Simulation summary

Formula, Functional, Valence-band edge of the film above that of the substrate [eV], Conduction-band edge of the film above that of the substrate [eV]
cubic germanium (110)/tetragonal bismuth oxyselenide (103) heterostructure, r2SCAN+rVV10 with HSE06 band edges, 0.960, 0.683
hexagonal tungsten disulfide (0001)/orthorhombic AlInN2 (010) [wurtzite (10-10)] heterostructure, r2SCAN+rVV10 with HSE06 band edges, 0.232, -0.779
cubic potassium magnesium fluoride (100)/tetragonal lead titanate (100) heterostructure, r2SCAN+rVV10 with HSE06 band edges, -3.93, 3.01
R-3c InF3(0001) on C2/c ZnSiO3(100), r2SCAN+rVV10 with HSE06 band edges, -2.32, -1.44